DFT results

Calculations on the complex formed by substitutional Si on the Ga site and substitutional Fe on the Ga site in hexagonal gallium(III) nitride (charge +1, spin 5/2, about C1 symmetry, nucleus: Ga with 4 N at 1.94 to 1.96 Å, 3.19 Å from the atom with the most spin) with r2SCAN on HSE06 geometries yield a ⁶⁹Ga nuclear quadrupole coupling eQV_zz/h of 4.88 MHz and an integrated spin magnetization in the atom's Voronoi volume of 0.010 electrons.
With HSE06, we obtain for the complex formed by an O vacancy and substitutional Li on the Ga site in monoclinic gallia (charge +2, spin 1, on the Ga site with 4 O at a mean 1.84 Å and the O site with 3 Ga at a mean 1.91 Å, about Cs symmetry, nucleus: Ga with 4 O at 1.82 to 1.86 Å, 3.3 Å from the atom with the most spin) a ⁶⁹Ga nuclear quadrupole coupling eQV_zz/h of -19.8 MHz, a η of 0.64, an integrated spin magnetization in the atom's Voronoi volume of -0.004 electrons, a net s-electron spin within the atom's projector augmented-wave sphere of -0.002 electrons, an atomic p spin population ρp (PAW sphere) of -0.004 electrons and a Nd↑ − Nd↓ in the atom's PAW sphere of 0.002 electrons.